First-principles data

Within optB88-vdW//rev-vdW-DF2, Al(CH$_3$)I$_2$ on the Al/Sc-terminated (111) surface of Al$_3$Sc (remark: the same calculation in rev-vdW-DF2 missed its lab check on binding energies) is found to have an adsorption Gibbs free energy ΔG$_{ads}$(T, p) at T = 200 °C and p = 10 Pa, harmonic approximation of -0.88 eV, an adsorption Gibbs free energy ΔG$_{ads}$(T, p) at T = 300 °C and p = 10 Pa, harmonic approximation of -0.61 eV and an adsorption Gibbs free energy ΔG$_{ads}$(T, p) at T = 400 °C and p = 10 Pa, harmonic approximation of -0.35 eV. Within rev-vdW-DF2, CH$_3$NH$_2$* → CH$_3$* + NH$_2$* on the Mo/N-terminated β-Mo$_2$N(001) surface is found to have a C-N bond length in the transition state (breaking bond) of 1.95 Å, a ν$_{imag}$ of the transition state (magnitude, slab frozen) of 721 cm^-1, a net Bader charge of the adsorbate at the transition state of -0.28 e and a ZPE difference between transition state and initial state of -0.18 eV. Within r²SCAN ΔSCF, a F dopant on an O site in cubic Y$_2$O$_3$ (Ia$\bar{3}$, #206) (charge +1, atom: Y with 5 O at 2.19 to 2.31 Å and 1 F at 2.39 Å, 2.4 Å from the defect) (remark: such values missed their lab check, which had only other elements) is found to have an Y 3d BE shift referenced to the same crystallographic site in the pristine host of 0.58 eV, an Y 3d BE shift referenced to the mean over Y sites in the pristine host of 0.55 eV, an initial-state term of ΔE$_B$(Y 3d) (defective minus perfect crystal, same site) of 0.54 eV and a final-state term of the Y 3d CLS (referenced to the equivalent site in the defect-free bulk) of 0.04 eV. Within DD-PBE0 on HSE06 geometries, an Al dopant on a Si site in α-quartz SiO$_2$ (P3$_2$21, #154) (charge 0, spin 1/2, about C1 symmetry, nucleus: Si with 4 O at 1.60 to 1.62 Å, 3.99 Å from the atom with the most spin) (remark: HSE06, which gave the structure, may spread the hole too far; the isotropic part lacks core polarization) is found to have a ²⁹Si Fermi contact term of 2.19 MHz and an axial component b of the ²⁹Si hyperfine tensor (A∥ = a + 2b) of -0.47 MHz.